Computed values

YZr$_{2}$Rh$_{3}$ intermetallic (P4/mmm) was studied in GGA-PBEsol, where its lowest zone-center optical phonon frequency (negative if imaginary) equals 60.76 1/cm, its ρ$_{ph}$(300 K) in the ab plane equals 28.18 uOhm cm, its phonon resistivity ρ$_{ph}$ parallel to c at room temperature equals 29.41 uOhm cm, its electron-phonon coupling constant λ equals 0.719 and its electron mean free path λ (300 K) equals 3.920 nm.
Within vdW-DF2, CaB2GeO6 (R-3) is found to have a lowest zone-center optical phonon frequency (negative if imaginary) of 180.4 1/cm.
Within GGA-PBEsol, famatinite Cu3SbS4 (I-42m) (-1% uniaxial strain along [100]) is found to have a lowest zone-center optical phonon frequency (negative if imaginary) of 74.57 1/cm.
As$_{2}$CNTi$_{4}$ (P-3m1) was studied in PET-OMAD-S (machine-learned potential), where its lowest zone-center optical phonon frequency (negative if imaginary) equals 123.8 1/cm.
InGa4P2As3 (R3m) (+2.4% biaxial strain in the (0001) plane, other dimensions held) was studied in HSE, where its lowest zone-center optical phonon frequency (negative if imaginary) equals 45.09 1/cm.
Fe$_{5}$Ru intermetallic (Cmmm) was studied in r²SCAN, where its lowest zone-center optical phonon frequency (negative if imaginary) equals 153.7 1/cm.
potassium lanthanum niobium oxide (KLa$_{2}$NbO$_{6}$) (C2/m) (biaxially strained by -2% in the (001) plane) was studied in r²SCAN, where its lowest zone-center optical phonon frequency (negative if imaginary) equals 99.43 1/cm.
yttrium erbium carbide (YErC$_{4}$) (Cmmm) (keeping the LaYC$_{4}$ lattice) was studied in PET-OMat-S (machine-learned potential), where its lowest zone-center optical phonon frequency (negative if imaginary) equals 51.67 1/cm.